First-principles data

| Crystal | Symmetry | Functional | Mean atomic volume [Å³ per atom] |
|---|---|---|---|
| TiPt2 | Cmcm | MACE-MPA-0 (machine-learned potential) | 15.6 |